compound & system & theory & effective CN of Gd & mean interatomic distance from Gd to its bonded neighbors [Å] & effective CN of Hf & mean interatomic distance from Hf to its bonded neighbors [Å] & effective CN of Zr & mean interatomic distance from Zr to its bonded neighbors [Å] \\
\hline
t-Hf0.5Zr0.5O2:Gd (P42/nmc) with 6.25% Gd on the cation sublattice and 1.56% charge-compensating V_O on the O sublattice & epitaxially strained to the (001) plane of the polar phase at 0% biaxial strain, in its own lowest-energy orientation, single Hf15Zr15Gd2O63 SQS & r2SCAN+rVV10 & 7.7 & 2.351 & 6.4 & 2.127 & 6.4 & 2.144 \\